Computed values

When aluminum in place of silicon close to where SiO2 meets the polar surfaces of the 4H polytype of SiC (1.4 Å into the 4H-SiC from interface 2, the C face, (000-1), of 4H-SiC against SiO2, at a site bonded to 4 C) is calculated with HISS (remark: one site in one model; the same calculation in HSE06 missed its lab check), the transition level above valence band of 4H-SiC (0/-1) is 1.10 eV.
When a near-interfacial C_i defect in the Al2O3-on-4H-SiC(0001) structure (0.7 Å into the amorphous Al2O3 from interface 1, the Si face, (0001), of 4H-SiC against Al2O3, bonded to 1 C + 3 Si at charge +2, bonded to 4 Si at charge -2) is calculated with r²SCAN (remark: one site in one model; a metastable level in HSE06; includes a wider rearrangement of the stack; the defect moves or rebonds away from this site; its depth differs with its charge; the same calculation in HSE06 missed its lab check), the transition level above valence band of 4H-SiC (+1/0) is 0.71 eV.